Calculated properties

* amorphous HfO2 on amorphous InGa3Zn2O8, O vacancy with added 2 F (charge 0; 1.4 Å into the amorphous HfO2 from the interface; nearest its centre are F at 0.8 Å, F at 1.6 Å and Hf at 1.9 Å) in a stack: PBEsol on HSE06 geometries (remark: atoms' shifts narrowly missed their lab check; one small model of the interface; includes a wider rearrangement of the stack) initial-state contribution to the defect-induced Zn 2p binding-energy shift of an atom 4.8 Å from the defect's center 0.08 eV
* GaP(001)-(2×4) with mixed dimers and no other adsorbates, reaction PH3(g) + Cl* → PH2* + HCl(g) (exchange with a surface group; the molecule's H atom bonds to the surface group's Cl atom, and the rest of the molecule stays on the surface) at a surface Ga atom, a neighbouring P bears H, 2.36 nm² cell: transition-state theory on RPBE//r2SCAN+rVV10 (remark: not checked against measurements; a lower path may exist; the barrier may be largely the molecule's release from another site) base-10 logarithm of the forward reaction rate (s⁻¹ per vacant site) for the gaseous reactant at 1 Torr and 400 °C -5.2, base-10 logarithm of the forward reaction rate (s⁻¹ per vacant site) for the gaseous reactant at 1 Torr and 550 °C -3.7, base-10 logarithm of the forward reaction rate (s⁻¹ per vacant site) for the gaseous reactant at 1 Torr and 700 °C -2.7
* α-cristobalite SiO2(101) with a single-silanol density of 4.9 nm⁻², band of the bend of OH bonded to Si (one mode per cell) at the reacting site after the step O-H* + HfCp(NMe2)3 → O-Hf(NMe2)3* + CpH, 1.6 nm² cell: r2SCAN+rVV10 (remark: not checked against measurements; the product may have lower forms) out-of-plane IR intensity per cell 25 km/mol
* M-phase (P21/c) Hf0.5Zr0.5O2 (011) film with 8 layers of metal ions and vacuum on both sides, Hf and Zr in alternate planes, with 1 × (O added as a peroxide) on each face per 38 Å² cell: r2SCAN+rVV10 (remark: not checked against measurements; rough) triplet–singlet energy difference (positive when the singlet is lower) 3.4 eV
* amorphous indium gallium zinc oxide with an atomic ratio of In:Ga:Zn = 1:3:6, Zn atom (with a share of the trapped electrons; neighbours O at 1.97, 2.09 and 2.21 Å; nearest metal Ga at 2.55 Å; 1.3 Å from the defect) at an O vacancy with one H 2.5 Å away (charge -1; as H on metal; the missing O was bonded to 1 Ga and 2 Zn; the metals nearest to the vacant site are Zn at 1.3 Å, Ga at 1.7 Å, Ga at 2.8 Å, Zn at 2.9 Å and Zn at 3.4 Å): DFT-r2SCAN (remark: such values missed their lab check; a learned potential made the glass; metals trap two of the electrons, and in HSE06 such forms are almost never as stable as charge +1) nuclear quadrupole coupling constant C_Q of ⁶⁷Zn -23.0 MHz, asymmetry η_Q of the quadrupole coupling tensor 0.53
* reaction intermediate for Ge–Sn bond cleavage by F⁻ in GeH2(OH)-SnH3 (GeSn cluster model) in aqueous solution, 3 further explicit waters, etchant at 1 mol/L, direct path with no adduct; at this point: with the bond broken and a new group on the center: ωB97M-V/SMD//B3LYP-D4 IAO charge q(Sn) of the leaving atom -0.20 e
* monoclinic ZrO2, C_O–Ga_Zr center, charge +2, spin 1/2, on the O site with 3 Zr at a mean 2.09 Å, about C1 symmetry, nucleus: O with 1 C at 1.34 Å and 2 Zr at 2.10 to 2.40 Å, 1.34 Å from the atom with the most spin: DFT-HSE06 ¹⁷O principal hyperfine coupling constant (smallest in magnitude) 7.18 MHz, intermediate-magnitude principal value of the ¹⁷O hyperfine tensor 8.45 MHz, ¹⁷O principal hyperfine coupling constant (largest in magnitude) -49.5 MHz, core-polarization contribution to the ¹⁷O isotropic hyperfine coupling constant 14.9 MHz
* the gas-phase abstraction Al(CH3CH(CH3)O)(CH3)2 + NH2 → Al(CH3CH(CH2)O)(CH3)2 + NH3: transition-state theory with Eckart tunneling on ωB97M-V//ωB97X-D3(BJ) (remark: overstated, as the saddle lies below the reactants) log10 of the reaction efficiency k/k_coll at 100 °C in the high-pressure limit -0.1, log10 of the reaction efficiency k/k_coll at 200 °C in the high-pressure limit -0.8, log10 of the reaction efficiency k/k_coll at 300 °C in the high-pressure limit -1.5, log10 of the reaction efficiency k/k_coll at 400 °C in the high-pressure limit -2.1